Simulation summary

low-density amorphous InGaZnO$_4$ (4.75 g/cm³), hydroxyl's H at interstitial H (charge -1; with two electrons trapped on metals) | HSE06 on r2SCAN geometries (remark: such values missed their lab check, which had only other elements; a learned potential made the glass; some sites may ionize in a larger cell; some sites include a lasting rearrangement of the glass; most sites are probably less stable than at charge +1) | mean magnitude of the ²H quadrupolar coupling constant C_Q over 32 sites: 0.256 MHz | minimum magnitude of the ²H quadrupolar coupling constant C_Q over 32 sites: 0.161 MHz | upper end of the range of ²H C_Q magnitudes at 32 sites: 0.321 MHz | variability (1 SD) in the magnitude of the ²H QCC (C_Q) across 32 sites: 0.048 MHz | ²H nuclear quadrupole coupling constant C_Q for H on O coordinated to 2 In and 1 Zn (mean absolute value, 4 sites): 0.293 MHz | ²H nuclear quadrupole coupling constant C_Q for H on O coordinated to 1 In and 1 Ga (mean absolute value, 6 sites): 0.221 MHz